Calculated properties

## NbMo2O6 (space group P42/mnm, No. 136), -1.5% biaxial strain in the (100) plane
r²SCAN results
theoretical band-gap energy: 0.00 eV